Calculations on BeCu (Pm-3m, #221) (in tension along [110], other stresses relaxed) with RPBE (remark: past the first instability in r2SCAN) yield a true tensile stress (at 7.5% tensile strain) of 13.2 GPa, a true tensile stress (at 10% tensile strain) of 16.8 GPa, a true tensile stress (at 12.5% tensile strain) of 19.8 GPa, a true tensile stress (at 15% tensile strain) of 22.4 GPa, a true tensile stress (at 17.5% tensile strain) of 24.4 GPa and a true tensile stress (at 20% tensile strain) of 25.7 GPa.
Calculations on CoFe (Pm-3m) (in tension along [110], other stresses relaxed) with GGA-PBEsol (remark: past the first instability in PBEsol) yield a true tensile stress (at 15% tensile strain) of 32.4 GPa, a true tensile stress (at 17.5% tensile strain) of 34.9 GPa, a true tensile stress (at 20% tensile strain) of 36.6 GPa, a true tensile stress (at 22.5% tensile strain) of 38.1 GPa, a true tensile stress (at 25% tensile strain) of 38.8 GPa and a true tensile stress (at 27.5% tensile strain) of 38.7 GPa.
Calculations on BaO3Ti (P4mm, #99) (tetragonal perovskite structure, in tension along [101], other stresses relaxed) with RPBE (remark: in r2SCAN the structure is unstable, or nearly so, even before it's strained; the structure may change to another form before the highest stress) yield a true tensile stress (at 5.3% tensile strain) of 2.57 GPa.
With GGA-PBEsol, we obtain for AlP (F-43m, #216) (in tension along [111], other stresses relaxed) a true tensile stress (at 15% tensile strain) of 17.1 GPa, a true tensile stress (at 17.5% tensile strain) of 17.7 GPa, a true tensile stress (at 20% tensile strain) of 17.5 GPa and a true tensile stress (at 22.5% tensile strain) of 16.2 GPa.
With RPBE, we obtain for Al2Cu (I4/mcm, #140) (C16 structure, in tension along [001], other stresses relaxed) a true tensile stress (at 1% tensile strain) of 1.32 GPa, a true tensile stress (at 2.5% tensile strain) of 2.94 GPa, a true tensile stress (at 5% tensile strain) of 5.21 GPa, a true tensile stress (at 7.5% tensile strain) of 5.71 GPa, a true tensile stress (at 8.8% tensile strain) of 5.90 GPa and a true tensile stress (at 10% tensile strain) of 6.72 GPa.
Calculations on Al3Zr (I4/mmm, #139) (D023 structure, in tension along [100], other stresses relaxed) with RPBE yield a true tensile stress (at 1% tensile strain) of 1.75 GPa, a true tensile stress (at 2.5% tensile strain) of 4.30 GPa, a true tensile stress (at 5% tensile strain) of 8.17 GPa, a true tensile stress (at 7.5% tensile strain) of 11.5 GPa and a true tensile stress (at 10% tensile strain) of 14.3 GPa.
With r²SCAN, we obtain for AlRh (Pm-3m, #221) (in tension along [100], other stresses relaxed) (remark: past the first instability in r2SCAN) a true tensile stress (at 27.5% tensile strain) of 28.7 GPa, a true tensile stress (at 30% tensile strain) of 30.6 GPa, a true tensile stress (at 32.5% tensile strain) of 32.6 GPa, a true tensile stress (at 35% tensile strain) of 34.7 GPa, a true tensile stress (at 37.5% tensile strain) of 36.8 GPa and a true tensile stress (at 40% tensile strain) of 38.7 GPa.
With RPBE, we obtain for GaSb (F-43m) (in tension along [211], other stresses relaxed) a true tensile stress (at 1% tensile strain) of 0.69 GPa, a true tensile stress (at 2.5% tensile strain) of 1.72 GPa, a true tensile stress (at 5% tensile strain) of 3.25 GPa, a true tensile stress (at 7.5% tensile strain) of 4.61 GPa, a true tensile stress (at 10% tensile strain) of 5.71 GPa and a true tensile stress (at 12.5% tensile strain) of 6.54 GPa.
Calculations on an ordered alloy with S substituting for 1 of 16 Mo atoms in Mo (Im-3m, #229) (neutral Mo15S cell of symmetry P4mm, in tension along [100], other stresses relaxed) with RPBE (remark: the cell distorts with no load, and only one orientation of that was followed) yield a true tensile stress (at 15% tensile strain) of 18.3 GPa, a true tensile stress (at 17.5% tensile strain) of 18.1 GPa and a true tensile stress (at 20% tensile strain) of 17.2 GPa.
With GGA-PBEsol, we obtain for MoP (P-6m2) (WC-type structure, in tension along [0001], other stresses relaxed) (remark: past the first instability in r2SCAN) a true tensile stress (at 17.5% tensile strain) of 34.2 GPa, a true tensile stress (at 20% tensile strain) of 36.5 GPa, a true tensile stress (at 22.5% tensile strain) of 39.1 GPa, a true tensile stress (at 25% tensile strain) of 42.1 GPa, a true tensile stress (at 27.5% tensile strain) of 44.5 GPa and a true tensile stress (at 30% tensile strain) of 47.4 GPa.
With GGA-PBEsol, we obtain for Mo3Si (Pm-3n) (Cr3Si-type structure, in tension along [110], other stresses relaxed) (remark: past the first instability in r2SCAN) a true tensile stress (at 20% tensile strain) of 31.5 GPa, a true tensile stress (at 22.5% tensile strain) of 32.2 GPa, a true tensile stress (at 25% tensile strain) of 32.5 GPa, a true tensile stress (at 27.5% tensile strain) of 32.5 GPa and a true tensile stress (at 30% tensile strain) of 31.4 GPa.
Calculations on Ni3Si (Pm-3m, #221) (L12 structure, in tension along [111], other stresses relaxed) with GGA-PBEsol (remark: past the first instability in r2SCAN) yield a true tensile stress (at 25% tensile strain) of 35.5 GPa, a true tensile stress (at 27.5% tensile strain) of 35.1 GPa and a true tensile stress (at 30% tensile strain) of 34.5 GPa.
With RPBE, we obtain for an ordered alloy with P substituting for 1 of 16 Ru atoms in Ru (P6_3/mmc, #194) (neutral Ru15P cell of symmetry Pm, in tension along [0001], other stresses relaxed) (remark: the cell distorts with no load, and only one orientation of that was followed) a true tensile stress (at 1% tensile strain) of 3.75 GPa, a true tensile stress (at 2.5% tensile strain) of 9.15 GPa, a true tensile stress (at 5% tensile strain) of 17.4 GPa, a true tensile stress (at 7.5% tensile strain) of 23.9 GPa, a true tensile stress (at 8.8% tensile strain) of 26.2 GPa and a true tensile stress (at 10% tensile strain) of 27.7 GPa.
With RPBE, we obtain for Ta (Im-3m) (in tension along [111], other stresses relaxed) (remark: past the first instability in r2SCAN) a true tensile stress (at 20% tensile strain) of 20.1 GPa.
With RPBE, we obtain for an ordered alloy with Si on 1 of 8 In sites in InP (F-43m) (neutral In7SiP8 cell of symmetry F-43m, in tension along [111], other stresses relaxed) a true tensile stress (at 1% tensile strain) of 0.68 GPa, a true tensile stress (at 2.5% tensile strain) of 1.74 GPa, a true tensile stress (at 5% tensile strain) of 3.62 GPa, a true tensile stress (at 7.5% tensile strain) of 5.36 GPa, a true tensile stress (at 10% tensile strain) of 6.88 GPa and a true tensile stress (at 12.5% tensile strain) of 8.02 GPa.
Calculations on an ordered alloy with O on 1 of 8 N sites in TiN (Fm-3m) (neutral Ti8N7O cell of symmetry Fm-3m, in tension along [100], other stresses relaxed) with GGA-PBEsol yield a true tensile stress (at 1% tensile strain) of 5.32 GPa, a true tensile stress (at 2.5% tensile strain) of 12.0 GPa, a true tensile stress (at 5% tensile strain) of 20.2 GPa, a true tensile stress (at 7.5% tensile strain) of 26.0 GPa, a true tensile stress (at 10% tensile strain) of 29.6 GPa and a true tensile stress (at 12.5% tensile strain) of 30.8 GPa.
With GGA-PBEsol, we obtain for BaZrO3 (Pm-3m) (cubic perovskite structure, in tension along [111], other stresses relaxed) (remark: past the first instability in r2SCAN) a true tensile stress (at 7.5% tensile strain) of 14.7 GPa, a true tensile stress (at 10% tensile strain) of 18.9 GPa, a true tensile stress (at 12.5% tensile strain) of 22.9 GPa, a true tensile stress (at 15% tensile strain) of 26.5 GPa, a true tensile stress (at 17.5% tensile strain) of 30.0 GPa and a true tensile stress (at 20% tensile strain) of 33.2 GPa.
Calculations on ZnS (F-43m) (in tension along [100], other stresses relaxed) with r²SCAN (remark: past the first instability in r2SCAN) yield a true tensile stress (at 32.5% tensile strain) of 25.7 GPa, a true tensile stress (at 35% tensile strain) of 27.3 GPa, a true tensile stress (at 37.5% tensile strain) of 28.7 GPa, a true tensile stress (at 40% tensile strain) of 29.8 GPa, a true tensile stress (at 42.5% tensile strain) of 30.7 GPa and a true tensile stress (at 45% tensile strain) of 31.4 GPa.
Calculations on AsB (F-43m, #216) (under a constant hydrostatic pressure of 4 GPa, in tension along [100], other stresses relaxed, stress and strain counted from the hydrostatic state) with r²SCAN yield a true tensile stress (at 1% tensile strain) of 2.77 GPa, a true tensile stress (at 2.5% tensile strain) of 6.90 GPa, a true tensile stress (at 5% tensile strain) of 13.8 GPa, a true tensile stress (at 7.5% tensile strain) of 20.5 GPa, a true tensile stress (at 10% tensile strain) of 26.9 GPa and a true tensile stress (at 12.5% tensile strain) of 33.0 GPa.
Calculations on Ni3Sn4 (C2/m, #12) (Ni3Sn4-type structure, axes b < c < a, β = 105°, in tension along [001], other stresses relaxed) with r²SCAN yield a true tensile stress (at 11.2% tensile strain) of 7.46 GPa and a true tensile stress (at 12.5% tensile strain) of 0.87 GPa.
With GGA-PBEsol, we obtain for CdTe (F-43m, #216) (in uniaxial strain normal to (111), lateral lattice held) a true tensile stress (at 15% tensile strain) of 6.40 GPa, a true tensile stress (at 15.8% tensile strain) of 6.32 GPa, a true tensile stress (at 16.5% tensile strain) of 6.16 GPa and a true tensile stress (at 18% tensile strain) of 5.73 GPa.
Calculations on Ga2O3 (C2/m, #12) (β-gallia-type structure, axes b < c < a, β = 104°, in uniaxial strain normal to (010), lateral lattice held) with r²SCAN (remark: past the first instability in r2SCAN) yield a true tensile stress (at 9% tensile strain) of 24.1 GPa, a true tensile stress (at 12% tensile strain) of 29.0 GPa, a true tensile stress (at 15% tensile strain) of 32.2 GPa, a true tensile stress (at 18% tensile strain) of 34.0 GPa, a true tensile stress (at 21% tensile strain) of 34.3 GPa and a true tensile stress (at 24% tensile strain) of 33.7 GPa.
With GGA-PBEsol, we obtain for O2Zr (Pca2_1, #29) (polar orthorhombic structure, axes b < c < a, in tension along [001], other stresses relaxed) a true tensile stress (at 1% tensile strain) of 3.13 GPa, a true tensile stress (at 2.5% tensile strain) of 7.84 GPa, a true tensile stress (at 5% tensile strain) of 15.3 GPa, a true tensile stress (at 6.2% tensile strain) of 18.4 GPa, a true tensile stress (at 7.5% tensile strain) of 20.8 GPa and a true tensile stress (at 8.3% tensile strain) of 21.4 GPa.
With r²SCAN, we obtain for BaO3Sn (Pm-3m, #221) (cubic perovskite structure, in tension along [111], other stresses relaxed) (remark: past the first instability in r2SCAN) a true tensile stress (at 27.5% tensile strain) of 37.3 GPa, a true tensile stress (at 30% tensile strain) of 37.9 GPa, a true tensile stress (at 32.5% tensile strain) of 38.6 GPa, a true tensile stress (at 35% tensile strain) of 38.9 GPa, a true tensile stress (at 37.5% tensile strain) of 38.5 GPa and a true tensile stress (at 40% tensile strain) of 37.4 GPa.
With GGA-PBEsol, we obtain for Al3Nb (I4/mmm, #139) (D022 structure, under a constant hydrostatic pressure of 8 GPa, in tension along [100], other stresses relaxed, stress and strain counted from the hydrostatic state) a true tensile stress (at 13.8% tensile strain) of 25.1 GPa and a true tensile stress (at 14.4% tensile strain) of 25.2 GPa.
With r²SCAN, we obtain for InN (P6_3mc, #186) (wurtzite structure, in tension along [0001], other stresses relaxed) a true tensile stress (at 20% tensile strain) of 21.6 GPa.